Simulation summary

1. Al3 Ir1 Rh2 (space group P4/mmm): r2SCAN volumetric mass density 9.992 g/cm³, average nearest-neighbour interatomic distance 2.580 angstrom, length of lattice vector a 2.982 angstrom, c-axis lattice parameter 8.953 angstrom, average of the 8 shortest interatomic distances from the Ir site 2.594 angstrom
2. ScY2AlN4 (space group I-4): PBEsol volumetric mass density 4.285 g/cm³, average nearest-neighbour interatomic distance 2.039 angstrom, length of lattice vector a 4.969 angstrom, c-axis lattice parameter 9.598 angstrom, average of the 4 shortest interatomic distances from the Y site 2.250 angstrom
3. Al4 As1 P1 Sb2 (space group R3m): r2SCAN volumetric mass density 3.734 g/cm³, average nearest-neighbour interatomic distance 2.497 angstrom, length of lattice vector a 4.154 angstrom, c-axis lattice parameter 40.83 angstrom, average of the 4 shortest interatomic distances from the Al site 2.549 angstrom
4. Al3 Rh1 Sn2 Zr3 (space group P6̄2m): r2SCAN volumetric mass density 6.620 g/cm³, average nearest-neighbour interatomic distance 2.681 angstrom, length of lattice vector a 7.035 angstrom, c-axis lattice parameter 4.067 angstrom, average of the 11 shortest interatomic distances from the Zr site 3.084 angstrom
5. Li3 Se2 Te2 V1 (space group Cmm2): HSE06 volumetric mass density 3.099 g/cm³, average nearest-neighbour interatomic distance 2.432 angstrom, length of lattice vector a 8.626 angstrom, c-axis lattice parameter 6.396 angstrom, average of the 4 shortest interatomic distances from the V site 2.380 angstrom
6. Hg1 In4 S1 Sb4 (space group R3m): r2SCAN volumetric mass density 5.830 g/cm³, average nearest-neighbour interatomic distance 2.738 angstrom, length of lattice vector a 4.589 angstrom, c-axis lattice parameter 55.24 angstrom, average of the 4 shortest interatomic distances from the Sb site 2.816 angstrom
7. fcc Ir (space group Fm3̄m), uniaxial [110] strain of +0.8%: r2SCAN volumetric mass density 22.38 g/cm³, average nearest-neighbour interatomic distance 2.716 angstrom, shortest Ir nearest-neighbour distance 2.716 angstrom, d_max from Ir to its first coordination shell 2.740 angstrom, mean ε_trans -0.183 %; vs observed: unstrained Ir (ccp, Fm-3m): density = 22.65 g/cm³ (293 K)
8. V5Fe (space group Cmmm): r2SCAN volumetric mass density 6.871 g/cm³, average nearest-neighbour interatomic distance 2.500 angstrom, length of lattice vector a 4.149 angstrom, lattice constant b 8.834 angstrom, c-axis lattice parameter 4.095 angstrom, average of the 8 shortest interatomic distances from the Fe site 2.511 angstrom
9. cubic perovskite CsCaBr₃ (space group Pm3̄m), uniaxial [001] strain of +1%: r2SCAN volumetric mass density 3.651 g/cm³, average nearest-neighbour interatomic distance 3.095 angstrom, shortest Ca nearest-neighbour distance 2.852 angstrom, d_max from Ca to its first coordination shell 2.885 angstrom, mean ε_trans -0.149 %; vs observed: CsCaBr3 (Pm-3m): density = 3.72 g/cm³ (Eu2+-doped)
10. Au4 S4 Zr1 (space group I4̄2m): r2SCAN volumetric mass density 8.202 g/cm³, average nearest-neighbour interatomic distance 2.509 angstrom, length of lattice vector a 5.962 angstrom, c-axis lattice parameter 11.48 angstrom, average of the 4 shortest interatomic distances from the Au site 2.551 angstrom
11. Hf3 Ni1 (space group P4/mmm): PBEsol volumetric mass density 13.49 g/cm³, average nearest-neighbour interatomic distance 2.816 angstrom, length of lattice vector a 3.142 angstrom, c-axis lattice parameter 7.410 angstrom, first-shell ⟨d⟩ at the Hf site 3.026 angstrom
12. Cl6 Ge1 Na2 Sn1 (space group R3), uniaxial [11̄00] strain of -1.5%: r2SCAN volumetric mass density 2.481 g/cm³, average nearest-neighbour interatomic distance 2.529 angstrom, shortest Sn nearest-neighbour distance 2.567 angstrom, mean ε_trans 0.567 %
13. In1 S2 Sc1 (space group R3̄m): HSE06 volumetric mass density 4.082 g/cm³, average nearest-neighbour interatomic distance 2.737 angstrom, length of lattice vector a 3.755 angstrom, c-axis lattice parameter 22.38 angstrom, minimum pair distance r_min around In sites 3.163 angstrom
14. wurtzite CdO: r2SCAN volumetric mass density 6.473 g/cm³, average nearest-neighbour interatomic distance 2.200 angstrom, length of lattice vector a 3.666 angstrom, c-axis lattice parameter 5.660 angstrom, minimum pair distance r_min around Cd sites 2.200 angstrom; vs observed: CdO (halite, Fm-3m): density = 8.27 g/cm³ (calculated from molar volume)
15. F6 Sn1 Sr1 (space group Fm3̄m): r2SCAN volumetric mass density 3.169 g/cm³, average nearest-neighbour interatomic distance 2.025 angstrom, length of lattice vector a 8.756 angstrom, average of the 6 shortest interatomic distances from the Sn site 1.970 angstrom; vs observed: a = 8.594 Å (ordered ReO3 type, cubic, form listed for 953 K and below)
16. Cd2GeSiP4 (space group I-4): r2SCAN volumetric mass density 4.271 g/cm³, average nearest-neighbour interatomic distance 2.344 angstrom, length of lattice vector a 5.728 angstrom, c-axis lattice parameter 10.65 angstrom, average of the 4 shortest interatomic distances from the P site 2.431 angstrom